DFT results

With VASP (PBEsol, Makov-Payne), we obtain for fourfold vacancy in polar HfO2 at Δμ(O) = −3 eV a thermal trap depth of the first electron of 1.94 eV, a structural relaxation energy associated with the first electron of 1.15 eV, an optical trap energy of the first electron of 3.09 eV and a binding energy of 0.000 eV.